First-principles data

1. Ge(111) whose top-layer Ge atoms each carry one H, etch step (*Ge)Si(OH)3 + H(g) → *Ge• + SiH(OH)3(g) (H• breaking the last Si-Ge back bond, from the Si side), 1.25 nm² cell: HSE06-D3(BJ)//r2SCAN+rVV10 (remark: not checked against measurements) reaction energy ΔE = E(separated products) − E(separated reactants) -0.93 eV, energy of reaction from the isolated reactants to the adsorbed products, without desorption -1.27 eV, desorption energy of the volatile product 0.34 eV
2. reaction Hf(NH2)CpCl* → Hf(NH2)(Cp)* + Cl* on Hf/N-terminated HfN(100): r2SCAN+rVV10//rev-vdW-DF2 (remark: this method puts whole depositions too far uphill) reaction energy with each species adsorbed separately 0.01 eV
3. surface reaction SiH3SiH2SiH2_ads → SiH3SiH2_ads + SiH2_ads on Mo5Si3(110), Si termination: optB88-vdW//rev-vdW-DF2 (remark: not checked against measurements; a bond is so stretched that an adsorbate may be little more than its pieces) reaction energy with each species adsorbed separately -0.53 eV
4. reaction Ir(C2H4)2(Cp)* + O* → Ir(C2H4)2* + cyclo[CH(O)CHCHCHCH]* on Ir(100): RPBE//rev-vdW-DF2 (remark: this method puts whole depositions too far uphill; a bond is so stretched that an adsorbate may be little more than its pieces) reaction energy with each species adsorbed separately -2.59 eV
5. InP(111)A-2×2, otherwise clean, reaction H* + H* → H2(g) (recombinative desorption) at two bonded surface atoms (In-H and P-H), 1.80 nm² cell: RPBE//r2SCAN+rVV10 (remark: not checked against measurements) energy of reaction to the separated products -0.12 eV, ΔE_r to the adsorbed product state, prior to desorption -0.09 eV, desorption energy of the gas-phase product -0.03 eV
6. elementary step Rh(CH2CHCH2)(CH2CHCH)* → Rh(CH2CHCH2)* + CH2CHCH* over the Al/Rh termination of RhAl(110) after deposition of 11.9 Al atoms per nm², 1.01 nm² cell: r2SCAN+rVV10//rev-vdW-DF2 (remark: this method puts whole depositions too far uphill) reaction energy with each species adsorbed separately -1.50 eV
7. H2* → 2 H* on Al/Ir-terminated IrAl(110) with 2.9 N(CH3)2 per nm² preadsorbed, 1.02 nm² cell: RPBE//rev-vdW-DF2 (remark: not checked against measurements) reaction energy with each species adsorbed separately -1.23 eV
8. HI* + O* → OH* + I* on an Al-terminated NiAl(100) slab: rev-vdW-DF2 (remark: not checked against measurements) reaction energy with each species adsorbed separately -1.99 eV
9. AlH(CH3)2Cl* → Al(CH3)2Cl* + H*, Al/Cu-terminated θ-CuAl2(101): rev-vdW-DF2 (remark: this method puts whole depositions too far uphill; a bond is so stretched that an adsorbate may be little more than its pieces) reaction energy with each species adsorbed separately -0.19 eV
10. *CoH(PF3)2 → *Co(PF3)2 + *H on the Co/Si-terminated CoSi2(110) facet: r2SCAN+rVV10//rev-vdW-DF2 (remark: this method puts whole depositions too far uphill) reaction energy with each species adsorbed separately 0.06 eV
11. Cl-transfer step from adsorbed SiCl2 to the Rh(100) surface, SiCl2* → SiCl* + Cl*: rev-vdW-DF2 (remark: not checked against measurements) reaction energy with each species adsorbed separately -1.33 eV
12. the reaction Si2H6* → 2 SiH3* on Si-terminated MnP-type RhSi(011) (axes b < a < c) precovered with 4.4 CH2CHCH2 per nm², 1.58 nm² cell: optB88-vdW//rev-vdW-DF2 (remark: not checked against measurements; an adsorbed state may be short-lived) reaction energy with each species adsorbed separately -0.83 eV
13. monoclinic HfO2(-111) ALD starting surface with 2.3 terminal hydroxyls and 2.3 bridging hydroxyls (OH) per nm², reaction O-H* + SiMe3(NHSiMe3) → O-SiMe3* + SiMe3(NH2) (first ligand exchange), 1.31 nm² cell: RPBE//r2SCAN+rVV10 (remark: not checked against measurements; other bonds change too) net reaction energy including product desorption, from separated reactants to separated products -0.20 eV, energy of reaction from isolated reactants to adsorbed products, before any product desorbs 0.05 eV, desorption energy of the gas-phase product -0.25 eV
14. the reaction CH3CCH* → CH2CCH* + H* on Si/Ti-terminated C54-TiSi2(131) (axes a < b < c): RPBE//rev-vdW-DF2 (remark: not checked against measurements) reaction energy with each species adsorbed separately 0.50 eV
15. CH2CHCH_ads → CH2CCH_ads + H_ads on aluminum-terminated Ni2Al3(10-11): optB88-vdW//rev-vdW-DF2 (remark: not checked against measurements) reaction energy with each species adsorbed separately -0.13 eV
16. H-covered diamond(111), reaction Cl(g) + H* → HCl(g) (abstraction by a radical) at a surface C atom, 0.88 nm² cell: HSE06-D3(BJ)//r2SCAN+rVV10 (remark: not checked against measurements) net reaction energy including product desorption, from separated reactants to separated products -0.10 eV
17. the reaction C2H6* → 2 CH3* on Al/Cu-terminated η2-CuAl(001) (axes b < c < a): rev-vdW-DF2 (remark: not checked against measurements) reaction energy with each species adsorbed separately -0.50 eV
18. H-passivated GaP(001) with a 2×2 reconstruction, reaction Ga(CH3)3(g) + H* → Ga(CH3)2* + CH4(g) (exchange with a surface group; the molecule's C atom bonds to the surface group's H atom, and the rest of the molecule stays on the surface) at a surface P atom, one H on each dimer, 1.18 nm² cell: RPBE//r2SCAN+rVV10 (remark: not checked against measurements) net reaction energy including product desorption, from separated reactants to separated products -0.60 eV, reaction energy at the most stable site found, from separated reactants to separated products -0.78 eV, energy of reaction from isolated reactants to adsorbed products, before any product desorbs -0.44 eV, desorption energy of the gas-phase product -0.16 eV
19. decomposition of Si3H8* to SiH3SiH2* + SiH3* on CH2CHCH2-covered Co/Si-terminated CoSi(100) at 3.4 CH2CHCH2/nm², 1.17 nm² cell: RPBE//rev-vdW-DF2 (remark: not checked against measurements; the layer rearranges into a higher form than its reference, and a lower one may exist; it may split as it lands) reaction energy with each species adsorbed separately -0.11 eV
20. silicon-rich amorphous SiN:H containing 13 at.% hydrogen (modeled as Si52N56H16), reaction Si-Si + NH3 → Si-NH2 + H-Si of one molecule with one Si-Si bond, at one 2.37 Å bond picked as typical, with the attacked Si bonded to 2 N and 2 Si, and the leaving Si to 1 H, 2 N and 1 Si at angles of 100°, 114° and 119° to the bond: rev-vdW-DF2 on r2SCAN+rVV10 geometries (remark: the same calculation in r2SCAN+rVV10 missed its lab check on reaction energies; the glass is a bond-switching model; other bonds change too) energy of the product minus that of the free molecule plus the empty glass 0.85 eV
21. H-transfer step from adsorbed HCOO to the Pt(111) surface, HCOO* → CO2* + H*: r2SCAN+rVV10//rev-vdW-DF2 (remark: not checked against measurements) reaction energy with each species adsorbed separately -0.29 eV
22. amorphous MgSiO3, reaction Si-O + HCl → Si-Cl + H-O of one molecule with one Si-O bond, at one 1.62 Å bond picked as typical, with the attacked Si bonded to 4 O, and the leaving O to 1 Si and 2 Mg at angles of 97° and 129° to the bond: r2SCAN+rVV10 (remark: this method missed its lab check on reaction energies; a learned potential made the glass; other bonds change too; the search is unsure in glasses with a metal; the molecule splits at another bond first) energy of the product minus that of the free molecule plus the empty glass 2.24 eV
23. α-cristobalite SiO2(101) with 4.9 single silanols per nm², reaction O-Co(C5H5)* + iPrOH → O-Co(OiPr)* + CpH (co-reactant's ligand exchange; following O-H* + CoCp2 → O-Co(C5H5)* + CpH; the grafted Co is bonded to one O and one OH of the surface), 1.63 nm² cell: ωB97M-V//r2SCAN+rVV10 (remark: not checked against measurements; a second program differs on some of this step's energies; the reference surface isn't in its lowest form; the reference surface relaxed to a lower form) net reaction energy including product desorption, from separated reactants to separated products 0.51 eV, energy of reaction from isolated reactants to adsorbed products, before any product desorbs -0.18 eV, desorption energy of the gas-phase product 0.69 eV
24. elementary step CH2NH* → CH2* + NH* on RuAl(110) with mixed Al/Ru termination: optB88-vdW//rev-vdW-DF2 (remark: not checked against measurements) reaction energy with each species adsorbed separately -0.44 eV